First-principles data

PBEsol on rescaled r2SCAN geometries gives Ar trapped at a vacancy of Ti in cubic titanium(III) nitride (TiN) (space group Fm-3m) (Ar coordination: 6 N + 12 Ti) (remark: not checked against measurements; the small cell strains the interstitial, raising its energy) an interstitial Ar–vacancy binding energy without zero-point correction (positive = attractive) of 6.22 eV and an Eb(Ar–vacancy) for interstitial Ar (positive = bound, incl. r²SCAN ZPE) of 6.21 eV.